First-principles data

Calculations on a two-atom system of uncharged Sb and La in free space (vs. Ecm, classical scattering on the repulsive part of V(r), lowest state found) with scalar-relativistic Hartree-Fock (remark: not checked against measurements) yield a momentum-transfer cross section (at 100 eV) of 6.44 Å², a momentum-transfer cross section (at 300 eV) of 3.94 Å², a momentum-transfer cross section (at 1000 eV) of 2.16 Å² and a momentum-transfer cross section (at 3000 eV) of 1.14 Å².
With scalar-relativistic ωB97M-V, we obtain for a two-atom system of uncharged Ga and Ta in free space (vs. Ecm, classical scattering on the repulsive part of V(r), lowest state found) (remark: not checked against measurements) a momentum-transfer cross section (at 100 eV) of 4.50 Å², a momentum-transfer cross section (at 300 eV) of 2.86 Å², a momentum-transfer cross section (at 1000 eV) of 1.63 Å² and a momentum-transfer cross section (at 3000 eV) of 0.918 Å².
Calculations on a two-atom system of uncharged K and Zn in free space (vs. Ecm, classical scattering on the repulsive part of V(r), lowest state found) with scalar-relativistic MP2 (remark: not checked against measurements) yield a momentum-transfer cross section (at 100 eV) of 3.46 Å², a momentum-transfer cross section (at 300 eV) of 1.98 Å², a momentum-transfer cross section (at 1000 eV) of 1.03 Å² and a momentum-transfer cross section (at 3000 eV) of 0.505 Å².
With scalar-relativistic PBE0, we obtain for an isolated pair of neutral Ga and Te atoms (lowest electronic state found, classical scattering by the repulsive part of the potential, by centre-of-mass energy) (remark: not checked against measurements) a momentum-transfer cross section (at 100 eV) of 4.55 Å², a momentum-transfer cross section (at 300 eV) of 2.92 Å², a momentum-transfer cross section (at 1000 eV) of 1.64 Å² and a momentum-transfer cross section (at 3000 eV) of 0.857 Å².
With scalar-relativistic CCSD(T), we obtain for a two-atom system of uncharged H and Re in free space (vs. Ecm, classical scattering on the repulsive part of V(r), lowest state found) (remark: not checked against measurements) a momentum-transfer cross section (at 100 eV) of 1.19 Å², a momentum-transfer cross section (at 300 eV) of 0.585 Å², a momentum-transfer cross section (at 1000 eV) of 0.227 Å² and a momentum-transfer cross section (at 3000 eV) of 0.0840 Å².
Calculations on a two-atom system of uncharged Ne and S in free space (vs. Ecm, classical scattering on the repulsive part of V(r), lowest state found) with scalar-relativistic MP2 (remark: not checked against measurements) yield a momentum-transfer cross section (at 100 eV) of 2.22 Å², a momentum-transfer cross section (at 300 eV) of 1.29 Å², a momentum-transfer cross section (at 1000 eV) of 0.575 Å² and a momentum-transfer cross section (at 3000 eV) of 0.228 Å².
Calculations on an isolated pair of neutral Rb and Xe atoms (lowest electronic state found, classical scattering by the repulsive part of the potential, by centre-of-mass energy) with scalar-relativistic CCSD(T) (remark: not checked against measurements) yield a momentum-transfer cross section (at 100 eV) of 6.24 Å², a momentum-transfer cross section (at 300 eV) of 3.63 Å², a momentum-transfer cross section (at 1000 eV) of 1.90 Å² and a momentum-transfer cross section (at 3000 eV) of 0.994 Å².
With scalar-relativistic CCSD(T), we obtain for a two-atom system of uncharged Sn and Pt in free space (vs. Ecm, classical scattering on the repulsive part of V(r), lowest state found) (remark: not checked against measurements) a momentum-transfer cross section (at 100 eV) of 5.68 Å² and a momentum-transfer cross section (at 300 eV) of 3.77 Å².
Calculations on a two-atom system of uncharged O and Cr in free space (vs. Ecm, classical scattering on the repulsive part of V(r), lowest state found) with scalar-relativistic MP2 (remark: not checked against measurements) yield a momentum-transfer cross section (at 100 eV) of 1.95 Å², a momentum-transfer cross section (at 300 eV) of 1.17 Å², a momentum-transfer cross section (at 1000 eV) of 0.579 Å² and a momentum-transfer cross section (at 3000 eV) of 0.242 Å².
Calculations on an isolated pair of neutral Na and Cl atoms (lowest electronic state found, classical scattering by the repulsive part of the potential, by centre-of-mass energy) with scalar-relativistic ωB97M-V (remark: not checked against measurements) yield a momentum-transfer cross section (at 100 eV) of 2.59 Å², a momentum-transfer cross section (at 300 eV) of 1.39 Å², a momentum-transfer cross section (at 1000 eV) of 0.647 Å² and a momentum-transfer cross section (at 3000 eV) of 0.257 Å².
With scalar-relativistic LDA, we obtain for a two-atom system of uncharged Cr and Ta in free space (vs. Ecm, classical scattering on the repulsive part of V(r), lowest state found) (remark: not checked against measurements) a momentum-transfer cross section (at 100 eV) of 3.74 Å², a momentum-transfer cross section (at 300 eV) of 2.52 Å², a momentum-transfer cross section (at 1000 eV) of 1.49 Å² and a momentum-transfer cross section (at 3000 eV) of 0.815 Å².
With scalar-relativistic MP2, we obtain for a two-atom system of uncharged Ni and Os in free space (vs. Ecm, classical scattering on the repulsive part of V(r), lowest state found) (remark: not checked against measurements; less sure, as one determinant describes the pair poorly; far from CCSD(T), as second order isn't enough) a momentum-transfer cross section (at 100 eV) of 4.05 Å².
With scalar-relativistic LDA, we obtain for a two-atom system of uncharged S and Xe in free space (vs. Ecm, classical scattering on the repulsive part of V(r), lowest state found) (remark: not checked against measurements) a momentum-transfer cross section (at 100 eV) of 4.69 Å², a momentum-transfer cross section (at 300 eV) of 2.77 Å², a momentum-transfer cross section (at 1000 eV) of 1.37 Å² and a momentum-transfer cross section (at 3000 eV) of 0.652 Å².
With scalar-relativistic ωB97M-V, we obtain for a two-atom system of uncharged S and Pd in free space (vs. Ecm, classical scattering on the repulsive part of V(r), lowest state found) (remark: not checked against measurements) a momentum-transfer cross section (at 100 eV) of 3.66 Å², a momentum-transfer cross section (at 300 eV) of 2.33 Å², a momentum-transfer cross section (at 1000 eV) of 1.23 Å² and a momentum-transfer cross section (at 3000 eV) of 0.596 Å².
With scalar-relativistic Hartree-Fock, we obtain for a two-atom system of uncharged Lu and Hf in free space (vs. Ecm, classical scattering on the repulsive part of V(r), lowest state found) (remark: not checked against measurements) a momentum-transfer cross section (at 100 eV) of 5.21 Å², a momentum-transfer cross section (at 300 eV) of 3.41 Å², a momentum-transfer cross section (at 1000 eV) of 2.05 Å² and a momentum-transfer cross section (at 3000 eV) of 1.22 Å².
With scalar-relativistic CCSD(T), we obtain for a two-atom system of uncharged Si and Sr in free space (vs. Ecm, classical scattering on the repulsive part of V(r), lowest state found) (remark: not checked against measurements) a momentum-transfer cross section (at 100 eV) of 4.00 Å², a momentum-transfer cross section (at 300 eV) of 2.26 Å², a momentum-transfer cross section (at 1000 eV) of 1.07 Å² and a momentum-transfer cross section (at 3000 eV) of 0.499 Å².